[r2SCAN] NiPd4Se8 (space group R-3m): average QTAIM atomic volume of Ni = 11.7 Å3, average QTAIM atomic volume of Pd = 15.7 Å3, average QTAIM atomic volume of Se = 25.2 Å3
[r²SCAN+rVV10] C10H10Li2O8S2 (space group P21/c): average QTAIM atomic volume of Li = 3.0 Å3, average QTAIM atomic volume of H = 4.3 Å3, average QTAIM atomic volume of C = 11.3 Å3, average QTAIM atomic volume of O = 18.2 Å3, average QTAIM atomic volume of S = 5.1 Å3
[r²SCAN+rVV10] KAuI6 (space group P-1): average QTAIM atomic volume of K = 23.7 Å3, average QTAIM atomic volume of Au = 25.0 Å3, average QTAIM atomic volume of I = 45.4 Å3
[r2SCAN] MgVCu4Al2 (space group P4/mmm): average QTAIM atomic volume of Mg = 5.2 Å3, average QTAIM atomic volume of V = 10.9 Å3, average QTAIM atomic volume of Cu = 17.8 Å3, average QTAIM atomic volume of Al = 9.7 Å3
[r2SCAN] MnCoAs2 (space group Pmc21): average QTAIM atomic volume of Mn = 10.9 Å3, average QTAIM atomic volume of Co = 10.9 Å3, average QTAIM atomic volume of As = 18.5 Å3
[r2SCAN] MnCoRuAl (space group F-43m): average QTAIM atomic volume of Mn = 10.3 Å3, average QTAIM atomic volume of Co = 13.9 Å3, average QTAIM atomic volume of Ru = 20.6 Å3, average QTAIM atomic volume of Al = 5.6 Å3
[r2SCAN] La8CuGe5 (space group I-4): average QTAIM atomic volume of La = 25.3 Å3, average QTAIM atomic volume of Cu = 30.9 Å3, average QTAIM atomic volume of Ge = 35.1 Å3
[r²SCAN+rVV10] Sr3CaSb2S (space group Immm): average QTAIM atomic volume of Sr = 22.3 Å3, average QTAIM atomic volume of Ca = 15.0 Å3, average QTAIM atomic volume of Sb = 65.2 Å3, average QTAIM atomic volume of S = 29.4 Å3